příbramite (CuSbSe2) [Pnma, #62], Cu-on-Sb antisite, in the growth that favours it most by r2SCAN+rVV10 with HSE06 band edges (remark: further charges may be stable) -> midgap formation energy 0.22 eV